Computed values

At the PET-OMat-S (machine-learned potential) level, the (001) surface of rock-salt niobium monocarbide (Fm3̄m) (4.4 Å thick film) shows a surface energy γ of 1.36 J m⁻². Experiment gives NbC (Fm-3m) a mean surface energy of 2.35 J/m². According to revTPSS, the (11-20) surface of BAlP2 (R3m) (5.3 Å film) (remark: doubtful: it includes the strain energy of another functional's geometry) has a surface energy γ of 0.64 J m⁻². According to PBEsol+D3(BJ), the (110) surface of SrCO3 (Pnma) (8.4 Å film) has a surface energy γ of 0.96 J m⁻². At the GGA-PBEsol level, the (010) surface of scotlandite (lead(II) sulfite) (8.0 Å thick film) shows a surface energy γ of 0.43 J m⁻².